Computed values

We ran PBE0-D3(BJ) on the gas-phase reaction CH2CCO → CH2C + CO (remark: not checked against measurements) and found that its 298 K enthalpy of reaction is 226.8 kJ mol⁻¹ and its entropy change of the reaction at 298 K and 1 bar is 147 J/(mol K).
When a defect pair of an oxygen self-interstitial and an oxygen self-interstitial in α-quartz SiO2 (+1 charge state, S = 1/2, symmetry close to C2) is calculated with HSE06, the N↑ − N↓ summed over all O atoms is 1.00 electrons and the N↑ − N↓ summed over all Si atoms is 0.00 electrons.
When electron-attachment-induced OH loss from gas-phase SiH(OH)2 giving SiH(OH)⁻ is calculated with B2GP-PLYP-D3(BJ)//ωB97X-D3(BJ) (remark: not checked against measurements), the thermochemical threshold at 0 K is 3.71 eV.
We ran HSE06 on r2SCAN geometries on an O atom (bonded to 1 Ga and 3 Zn at 1.87 to 2.17 Å) in amorphous InGaZnO4 of low density (5.53 g/cm³) (defect-free, quenched sample 8) (remark: such values missed their lab check; a learned potential made the glass) and found that its ¹⁷O quadrupole coupling constant (C_Q) is 4.81 MHz.